Simulation summary

Within perturbation theory (r2SCAN), triclinic Pd₂BrCl₃ [P1] (temperature: 300, bands: hse06, carriers: holes, doping: 19) is found to have an optical dielectric constant (AMSET input) of 6.3.
monoclinic NaCuO₂ [C2/m] was studied in perturbation theory (r2SCAN), where its optical dielectric constant (AMSET input) equals 5.0.
HgZn4Te5 [I-4] (temperature: 300, bands: hse06, carriers: electrons, doping: 19) was studied in perturbation theory (r2SCAN), where its optical dielectric constant (AMSET input) equals 8.7.
tetragonal ZnGa₂GeN₄ [P4̄2m] (temperature: 300, carriers: holes, doping: 19) was studied in DFT-r2SCAN, where its optical dielectric constant (AMSET input) equals 5.6, its static relative permittivity supplied to AMSET equals 10.0, its effective POP energy equals 87 meV and its longitudinal elastic constant supplied to AMSET equals 338 GPa.